Simulation summary

1. Al4Sb2AsP in P-42m, No. 111: PBEsol0 calculated Eg 1.91 eV
2. SnO2 in I-42d, (110) surface, 10.3 Å film: HSE06@PBE calculated Eg 3.15 eV; vs experimental value: bulk SnO2 (tetragonal, P42/mnm): band gap = 3.6 eV